compound & space group & case & theory & remark & result \\
\hline
orthorhombic TaNbW$_{2}$Se$_{8}$ & Pmm2 & - & GFN1-xTB (tight binding) & - & density of states within about 0.4 eV of the Fermi level 0.471 states/eV per atom \\
tetragonal La$_{2}$PdZn & P4/mmm & - & SCAN & - & density of states within about 0.2 eV of the Fermi level 0.790 states/eV per atom; mean Fermi velocity 4.426 10⁵ m/s \\
monoclinic Hf$_{3}$Zr$_{2}$C$_{2}$N$_{3}$ & Cm & +3% biaxial strain in the (100) plane, other dimensions held & GGA-PBE & - & density of states within about 0.2 eV of the Fermi level 0.260 states/eV per atom; energy relative to the unstrained cell 38.43 meV/atom; mean in-plane stress, positive in tension 15.79 GPa \\
orthorhombic NbWO$_{4}$ & Pmn2$_{1}$ & +4.5% shear strain between [100] and [001] & GGA-PBE & - & density of states within about 0.4 eV of the Fermi level 0.417 states/eV per atom \\
tetragonal In$_{3}$AlP$_{4}$ & P-4m2 & - & DFT-LDA & - & bulk modulus 75 GPa \\
anatase-type SnO$_{2}$ & - & - & GGA-PBE & doubtful & hole mass (harmonic mean over directions) 3.572 m_e \\
BaMg2Sb2 & P-3m1 & - & revPBE & - & computed smallest direct gap 1.538 eV \\
orthorhombic AgCuO & Cmcm & - & PBE0 & - & computed smallest direct gap 3.298 eV \\
tetragonal SnSi$_{4}$Ge$_{5}$ & I-4m2 & +3% biaxial strain in the (001) plane & GFN1-xTB (tight binding) & - & volume 25 Å³/atom \\
rhombohedral AlScCl$_{6}$ & R3 & - & PET-OMat-S+D3(BJ) (machine-learned potential) & - & shear modulus (Hill average) 9.46 GPa; Young's modulus (Hill average) 24.26 GPa; elastic constant C11 53.61 GPa; elastic constant C12 21.29 GPa; elastic constant C13 4.18 GPa; elastic constant C33 22.67 GPa \\
Ruddlesden-Popper Ba$_{2}$SnO$_{4}$ & - & +3% biaxial strain in the (110) plane, other dimensions held & LAK & - & computed smallest direct gap 3.579 eV \\
C54 RuAl$_{2}$ & - & - & GGA-PBEsol & - & volume 14 Å³/atom \\
rock-salt ScN & Fm-3m & - & AM05 & - & density of states within about 0.2 eV of the Fermi level 0.030 states/eV per atom; shear modulus (Hill average) 166.2 GPa; Young's modulus (Hill average) 393.9 GPa; elastic constant C11 422.0 GPa; elastic constant C12 101.4 GPa; elastic constant C44 170.3 GPa \\
trigonal MgZn$_{3}$S$_{2}$Se$_{2}$ & P3m1 & at 2 GPa & PBE+D3(BJ) & - & volume 21 Å³/atom \\
monoclinic RuCo$_{2}$Cu & Cm & +3% biaxial strain in the (100) plane & SevenNet-0 (machine-learned potential) & - & volume 12 Å³/atom \\
MgFeZn8O10 & P1 & - & r²SCAN & - & largest spin moment on one atom 3.710 μB \\
Na6LiCuS4 & C2/m & - & GGA-PBE & doubtful & hole mass (harmonic mean over directions) 2.442 m_e \\
AuAgTe4 & P2/c & -3% biaxial strain in the (100) plane & PET-MAD-S 1.6 (machine-learned potential) & - & energy relative to the unstrained cell 10.77 meV/atom; mean in-plane stress, positive in tension -2.035 GPa \\
rhombohedral In$_{2}$Ga$_{2}$AlAs$_{5}$ & R3m & +1% uniaxial strain along [11-20] & PET-OMat-S (machine-learned potential) & - & volume 26 Å³/atom \\
rhombohedral Ga$_{2}$NP & R3m & at 3 GPa & r²SCAN & - & computed band gap 0.0 eV \\
Sn₂HfRuO₆ & Fm-3m, #225 & - & SCAN & doubtful: the run may have ended in a false, metastable or unconverged electronic or spin state & net magnetic moment 0.0 μB/atom \\
trigonal Na$_{2}$Li$_{2}$Se$_{3}$O & P3m1 & - & r2SCAN+D4 & - & hole mass (harmonic mean over directions) 0.797 m_e \\
tetragonal MnZnTe$_{2}$ & P-4m2 & +1.5% biaxial strain in the (001) plane, other dimensions held & GGA-PBEsol & doubtful & hole mass (harmonic mean over directions) 0.749 m_e \\
A15 V$_{3}$Sb & Pm-3n & - & GGA-PBE & doubtful & density of states within about 0.2 eV of the Fermi level 0.595 states/eV per atom \\